Simulation summary

compound, space group, method, result
Ca3Ir4Ge4, "I-43m, #217", DFT-r2SCAN, unscreened plasma energy of free electrons 2.19 eV; lowest plasmon 13.92 eV; sunlight absorbed by an opaque piece 52 %; daylight through a 10 nm film 39 %; mean interband ε2 from 800 to 2500 nm 28
ScZn11Al, "C2/m, #12", DFT-r2SCAN, unscreened plasma energy of free electrons 5.56 eV; least unscreened plasma energy over polarisations 5.03 eV; lowest plasmon 12.89 eV; plasmonic quality −ε1/ε2 at 633 nm 0.03; sunlight absorbed by an opaque piece 32 %; daylight through a 10 nm film 9 %
Y2Zn3In, "Fmmm, #69", DFT-r2SCAN, unscreened plasma energy of free electrons 3.96 eV; least unscreened plasma energy over polarisations 3.71 eV; lowest plasmon 12.98 eV; plasmonic quality −ε1/ε2 at 633 nm 0.44; sunlight absorbed by an opaque piece 43 %; daylight through a 10 nm film 44 %
Zr3NiS, "Pnma, #62", DFT-r2SCAN, unscreened plasma energy of free electrons 2.68 eV; least unscreened plasma energy over polarisations 1.55 eV; lowest plasmon 17.96 eV; sunlight absorbed by an opaque piece 43 %; daylight through a 10 nm film 24 %; width of hyperbolic range 0.00 eV
BaCu3Si, P4/nmm, DFT-r2SCAN, unscreened plasma energy of free electrons 4.48 eV; least unscreened plasma energy over polarisations 3.54 eV; lowest plasmon 11.91 eV; plasmonic quality −ε1/ε2 at 633 nm 0.15; sunlight absorbed by an opaque piece 45 %; daylight through a 10 nm film 32 %
Ca2MgZn3Al4, "P-4m2, #115", DFT-r2SCAN, unscreened plasma energy of free electrons 5.50 eV; least unscreened plasma energy over polarisations 3.61 eV; lowest plasmon 12.77 eV; plasmonic quality −ε1/ε2 at 633 nm 0.14; sunlight absorbed by an opaque piece 37 %; daylight through a 10 nm film 20 %
ErNiSn, "Pnma, #62", DFT-r2SCAN, unscreened plasma energy of free electrons 3.66 eV; least unscreened plasma energy over polarisations 3.28 eV; lowest plasmon 14.90 eV; sunlight absorbed by an opaque piece 50 %; daylight through a 10 nm film 33 %; width of hyperbolic range 0.00 eV
Zr3Cu4Si4, "Immm, #71", DFT-r2SCAN, unscreened plasma energy of free electrons 3.44 eV; least unscreened plasma energy over polarisations 3.15 eV; lowest plasmon 17.78 eV; sunlight absorbed by an opaque piece 49 %; daylight through a 10 nm film 19 %; width of hyperbolic range 0.00 eV
Sc2RhAl8, "P4/mmm, #123", DFT-r2SCAN, unscreened plasma energy of free electrons 4.65 eV; least unscreened plasma energy over polarisations 3.39 eV; lowest plasmon 16.16 eV; sunlight absorbed by an opaque piece 42 %; daylight through a 10 nm film 18 %; width of hyperbolic range 0.00 eV
YScInGa, "P4mm, #99", DFT-r2SCAN, unscreened plasma energy of free electrons 3.83 eV; least unscreened plasma energy over polarisations 3.73 eV; lowest plasmon 13.17 eV; plasmonic quality −ε1/ε2 at 633 nm 0.02; sunlight absorbed by an opaque piece 41 %; daylight through a 10 nm film 19 %
CrCoIr2, "Pmm2, #25", DFT-r2SCAN, unscreened plasma energy of free electrons 5.34 eV; least unscreened plasma energy over polarisations 4.44 eV; plasmonic quality −ε1/ε2 at 633 nm 0.12; sunlight absorbed by an opaque piece 33 %; daylight through a 10 nm film 11 %; width of hyperbolic range 0.00 eV
ordered VW2.5Mo0.5, "Pbam, #55", DFT-r2SCAN, unscreened plasma energy of free electrons 6.40 eV; least unscreened plasma energy over polarisations 6.14 eV; plasmonic quality −ε1/ε2 at 633 nm 0.07; sunlight absorbed by an opaque piece 36 %; daylight through a 10 nm film 19 %; width of hyperbolic range 0.00 eV
Y3ScS4, "Cmmm, #65", DFT-r2SCAN, unscreened plasma energy of free electrons 6.28 eV; lowest plasmon 2.98 eV; width of clear window above plasmon 0.00 eV; plasmonic quality −ε1/ε2 at 633 nm 3.9; sunlight absorbed by an opaque piece 22 %; daylight through a 10 nm film 78 %
SrNiSb, "P6_3/mmc, #194", r2SCAN+rVV10, unscreened plasma energy of free electrons 3.99 eV; least unscreened plasma energy over polarisations 1.26 eV; lowest plasmon 12.59 eV; sunlight absorbed by an opaque piece 52 %; daylight through a 10 nm film 52 %; width of hyperbolic range 0.33 eV
ordered SrGa0.5Al3.5, "P-4m2, #115", DFT-r2SCAN, unscreened plasma energy of free electrons 4.25 eV; least unscreened plasma energy over polarisations 2.10 eV; lowest plasmon 12.84 eV; sunlight absorbed by an opaque piece 39 %; daylight through a 10 nm film 13 %; width of hyperbolic range 0.33 eV
Er2Pt, "Pnma, #62", DFT-r2SCAN, unscreened plasma energy of free electrons 2.64 eV; least unscreened plasma energy over polarisations 1.87 eV; lowest plasmon 13.63 eV; sunlight absorbed by an opaque piece 48 %; daylight through a 10 nm film 27 %; width of hyperbolic range 0.00 eV